Simulation summary

At the the bands' velocities (r²SCAN, with PBEsol's spin-orbit correction) level, La3SbSe2 (space group Immm) shows a Drude plasma frequency from r2SCAN, SOC-corrected where applicable of 4.32 eV.